First-principles data

[DFT-r2SCAN] UTi₂O₆ in C2/m, No. 12, metal: Li: onset voltage of reduction relative to lithium = 1.63 V, Li capacity of the first reduction step = 62 mAh/g
[r2SCAN+D4] N₂S₄O₄ in P1, No. 1, metal: Li: onset voltage of reduction relative to lithium = 4.35 V, Li capacity of the first reduction step = 139 mAh/g
[r2SCAN+rVV10] Li₂BeGeO₄ in I4̄, No. 82, metal: Li: onset voltage of reduction relative to lithium = 1.49 V, Li capacity of the first reduction step = 168 mAh/g, Vox vs. Li = 3.75 V, Li capacity of the first oxidation step = 336 mAh/g
[DFT-r2SCAN] LiEuF3 in Pnma, metal: Li: onset voltage of reduction relative to lithium = 0.21 V, Li capacity of the first reduction step = 248 mAh/g, Vox vs. Li = 2.61 V, Li capacity of the first oxidation step = 62 mAh/g
[r2SCAN+U] MnF3 in C2221, metal: Li: onset voltage of reduction relative to lithium = 4.36 V, Li capacity of the first reduction step = 80 mAh/g